{"formula": "LaCeH6", "sg": "R-3m, #166", "case": "(11-20)-plane biaxial strain: -2.4%", "xc": "PET-OMat-S (machine-learned potential)", "E(ε) − E(0) [meV atom⁻¹]": 5.794, "mean in-plane stress (negative in compression) [GPa]": -3.865}
{"formula": "AgCuAl", "sg": "Imm2, #44", "case": "uniaxial strain ε = +3% along [001]", "xc": "MACE-MPA-0 (machine-learned potential)", "E(ε) − E(0) [meV atom⁻¹]": 1.278, "stress along the uniaxial loading direction (positive for tension) [GPa]": 0.857}
{"formula": "SnSi4Ge5", "sg": "Cm", "case": "+3.6% biaxial strain in the (010) plane, other dimensions held", "xc": "DFT-PBE", "E(ε) − E(0) [meV atom⁻¹]": 28.91, "mean in-plane stress (negative in compression) [GPa]": 5.039}
{"formula": "LiHS", "sg": "Pmc2_1, #26", "case": "uniaxial strain ε = -1% along [010]", "xc": "PBE+D3(BJ)", "E(ε) − E(0) [meV atom⁻¹]": 0.297, "stress along the uniaxial loading direction (positive for tension) [GPa]": -0.492}
{"formula": "Ti4VCN4", "sg": "Immm, #71", "case": "(001)-plane biaxial strain: -1.5%", "xc": "GFN1-xTB (tight binding)", "E(ε) − E(0) [meV atom⁻¹]": 5.209, "mean in-plane stress (negative in compression) [GPa]": -6.779}
{"formula": "CoNiSi4", "sg": "P4/mmm, #123", "case": "(001)-plane biaxial strain: +0.5%", "xc": "SevenNet-0 (machine-learned potential)", "E(ε) − E(0) [meV atom⁻¹]": 0.133, "mean in-plane stress (negative in compression) [GPa]": 0.343}
{"formula": "Zn3SSeTe", "sg": "Cm, #8", "case": "uniaxial strain ε = -1.6% along [010]", "xc": "Stillinger-Weber (force field)", "E(ε) − E(0) [meV atom⁻¹]": 2.070, "stress along the uniaxial loading direction (positive for tension) [GPa]": -1.786}
{"formula": "GeSi5", "sg": "P3m1, #156", "case": "(0001)-plane biaxial strain: +1%", "xc": "PET-OMAD-S (machine-learned potential)", "E(ε) − E(0) [meV atom⁻¹]": 2.360, "mean in-plane stress (negative in compression) [GPa]": 1.841}
{"formula": "In2AsSb", "sg": "P3m1", "case": "+1% biaxial strain in the (0001) plane", "xc": "DFT-PBE", "E(ε) − E(0) [meV atom⁻¹]": 1.814, "mean in-plane stress (negative in compression) [GPa]": 0.862}
{"formula": "MoSSe", "sg": "P-6m2", "case": "+1.5% biaxial strain in the (0001) plane, other dimensions held", "xc": "GFN1-xTB (tight binding)", "remark": "doubtful: it relaxed to a cell whose proportions differ from the given one's by over 8%", "E(ε) − E(0) [meV atom⁻¹]": 4.505, "mean in-plane stress (negative in compression) [GPa]": 2.452}
{"formula": "TiZrS4", "sg": "P3m1", "case": "+1.5% uniaxial strain along [11-20]", "xc": "DFT (LDA)", "E(ε) − E(0) [meV atom⁻¹]": 1.922, "stress along the uniaxial loading direction (positive for tension) [GPa]": 2.115}
{"formula": "ordered Cd0.8Hg0.2S", "sg": "P3m1, #156", "case": "uniaxial strain ε = +0.8% along [0001]", "xc": "PET-OMAD-S (machine-learned potential)", "E(ε) − E(0) [meV atom⁻¹]": 0.357, "stress along the uniaxial loading direction (positive for tension) [GPa]": 0.553}